Nb replacing Hf complexed with Ba replacing Hf (Nb(Hf)–Ba(Hf)) in monoclinic HfO2 (charge 0, spin 1/2, about C1 symmetry, nucleus: O with 3 Hf at 2.05 to 2.12 Å, 2.66 Å from the atom with the most spin) was studied in HSE06 (remark: this charge is never the stable one), where its isotropic part of the ¹⁷O hyperfine tensor equals -6.08 MHz, its A_dip(¹⁷O) (A∥ = A_iso + 2A_dip) equals -4.02 MHz, its e²qQ/h for ¹⁷O equals -0.70 MHz, its electric field gradient asymmetry parameter equals 0.72, its Voronoi atomic spin population ρ equals 0.022 electrons and its l = 0 projected spin population in the atom's PAW sphere equals 0.001 electrons.
The band of the bend of OH bonded to Si (one mode per cell) at the reacting site after the step O-SiMe3* + InMe3 → O-InMe2* + SiMe4 (earlier: SiMe3(NMe2) binds at O-H and loses NMe2 as HNMe2) on α-cristobalite SiO2(101) with a single-silanol density of 4.9 nm⁻² (in-plane cell area of 1.6 nm²) was studied in rev-vdW-DF2 (remark: such values missed their lab check in r2SCAN+rVV10; the product may have lower forms), where its harmonic wavenumber equals 1080 1/cm.
an extra Co atom in amorphous SiO2 with one OH group to six Si (charge 0, mean over cells' lowest sites) was studied in HSE06 on r²SCAN geometries (remark: not checked against measurements; the glass is a bond-switching model), where its solution energy referenced to the isolated Co atom equals -1.91 eV.
Within PBEsol on rescaled r²SCAN geometries, the pair of off-center substitutional F atoms on Ru sites in Ru (space group No. 194) (96-site cell, d = 3.73 Å (sites 3.79 Å apart), no host neighbours in common, CN(F–Ru) = 3 for each F) (remark: the same calculation in r2SCAN missed its lab check on indium's pairs in Cu and Ag; may include binding to the vacancy beside F) is found to have a binding energy of the complex (positive if association is favoured) of 0.005 eV.
A Zn atom (bonded to 4 O; to 5 O without the defect; 2.32 Å from the defect) at an O vacancy holding one H (charge +1; as H on metal; the missing O was bonded to 1 In and 3 Zn; nearest metals Zn at 2.0 Å, In at 2.2 Å, Zn at 2.3 Å, In at 3.0 Å and Zn at 3.1 Å) in amorphous ternary oxide containing indium and zinc in a mole ratio of 1 to 1 was studied in HSE06 on r²SCAN geometries (remark: such values missed their lab check; a learned potential made the glass; includes a lasting rearrangement of the glass), where its ⁶⁷Zn C_Q equals 26.2 MHz.
Within PBE0-D3(BJ)//ωB97X-D3(BJ), the vapor-phase conversion of Ta(CH3)3Cl2 and OH into Ta(CH2)(CH3)2Cl2 and H2O by an abstraction mechanism (remark: the same calculation in ωB97M-V missed its lab check on activation energies) is found to have an enthalpy of the doublet transition state relative to the separated reactants at 298 K of -39.4 kJ/mol.
Within HSE06, interstitial O near the interface of SiO2 on Si(001) under 1.5% biaxial tension (5.1 Å into the amorphous SiO2 from interface 2, bonded to 1 O + 1 Si at charge 0, bonded to 2 Si at charge -2) (remark: one site in one model; its depth differs with its charge) is found to have a net spin magnetic moment in charge state -2 of 0.00 μ_B, a shortest bond distance from the O atom, to a neighbouring Si, charge state -2 of 1.613 angstrom and an atomic charge of O in the intrinsic atomic orbital basis, charge state -2 of -0.93 e.
Within RPBE, NiAl (space group Pm-3m) (in shear on (112) along [11-1], other stresses relaxed) (remark: not checked against measurements; in r2SCAN an instability sets in before the peak) is found to have a shear strain (engineering) at peak stress of 28 %.